First-principles data

Compound	Symmetry	Case	Functional	Remark	Calculated band gap [eV]	expt.
ScGa$_2$PO$_7$	Cm	+1.5% uniaxial deformation along [010]	LDA	-	4.04	-
SnSi$_5$C$_6$	Pm	biaxial ε$_∥$ = +0.75%, (001) plane	PBEsol	-	0.88	-
Mo$_4$AlSe$_8$	R3m	-	SCAN	-	0.40	-
Ag2NiSn	Pmm2	-	PBEsol	-	0.00	-
CuAu-ordered InGaSb2	P-4m2	+3.6% shear strain between [100] and [001]	TPSS	doubtful: the gap is so narrow that the bands may be crossed or inverted	0.03	unstrained Ga0.5In0.5Sb (alloy, F-43m): band gap = 0.34 eV
Ge3SiO8	R-3	+1.6% uniaxial strain along [1-100]	PBEsol	-	1.47	-
LiAuO	Fddd	-	PBE+D3(BJ)	-	0.52	-
cubic perovskite RbZnF$_3$	Pm$\bar{3}$m	biaxial ε$_∥$ = +1.5%, (111) plane	GW (G₀W₀@PBE)	-	6.73	-